Simulation summary

| Crystal | Symmetry | Case | Functional | Remark | a_iso(²⁷Al) [MHz] | b(²⁷Al) = (A∥ − A_iso)/2 [MHz] |
|---|---|---|---|---|---|---|
| α-Al2O3 | R-3c | interstitial Al, charge +2, spin 1/2, about C3 symmetry, nucleus: Al with 6 O at 1.91 to 1.99 Å and 1 Al at 2.25 Å, part of the defect, 2.25 Å from the atom with the most spin | PBEsol on HSE06 geometries | this charge is never the stable one; the isotropic part lacks core polarization | 573 | 23.9 |